Simulation summary

Calculations on Sc3ZnN in Cmcm with DFT (r2SCAN) yield a cell volume per atom of 17.0 Å³ per atom.